DFT results

Q: What does r²SCAN give for La8Zn2Ge (C2/m)?
A: The Drude plasma energy ħΩ_p is 2.16 eV, the rms band velocity at the Fermi level is 2.38 ×10⁵ m/s, the λ × ρ0 is 27.8 ×10⁻¹⁶ Ω m², the minimum unscreened plasma frequency is 1.85 eV, the ħω_p (max) is 2.51 eV and the ρλ product along the best axis is 23.1 ×10⁻¹⁶ Ω m².

Task: estimate the r²SCAN result for AlCu₅Pt₄ (P-1, no. 2).
Answer: DOS at the Fermi level (SOC included) 0.35 per eV per atom and atomisation energy per atom including spin-orbit effects 4.72 eV atom⁻¹